Simulation summary

When triclinic FeKO₄Se (space group P1) is calculated with GGA-PBE, the formation enthalpy is -1.20 eV atom⁻¹.